Computed values

Q: What does r²SCAN+rVV10 give for a 4-atom In cluster on bare β-Si3N4(0001) (lowest flat-lying form) (remark: the surface is metastable, as it has a lower form)?
A: The closest In···In contact within the cluster is 2.89 Å, the d_min to surface N is 2.33 Å, the net Bader charge of the cluster is 2.19 e, the μ_spin(cluster), Hirshfeld is 0.0 μ_B and the energy to detach the cluster from the support with its shape held frozen (positive if bound) is 9.49 eV.